First-principles data

Within scalar-relativistic r²SCAN, an isolated Co⁰–Nb⁰ atom pair (pair potential normalized to the Coulomb repulsion of the bare nuclei, lowest electronic state obtained) (remark: not checked against measurements; r2SCAN's free Co atom has a configuration that isn't the lowest in CCSD(T)) is found to have a screening function φ(0.9 Å) of 0.00944, a screening function φ(1 Å) of 0.00614, a screening function φ(1.1 Å) of 0.00394, a screening function φ(1.2 Å) of 0.00244, a screening function φ(1.3 Å) of 0.00142 and a screening function φ(1.4 Å) of 0.000741.